According to PBEsol on r2SCAN geometries, the recoil ejection of Hf from the surface of rearranged form of bare monoclinic HfO2(001), then modified (added HCl: 0.9 per nm²) (outward normal kick, Hf site with 5 Hf-O and 1 Hf-Cl bonds to the surface, 1.97 Å down from the uppermost atom, 1.06 nm² surface cell at 0 K) (remark: not checked against measurements) has a vertical dissociation energy for removing a neutral hafnium atom at fixed geometry of 24.41 eV.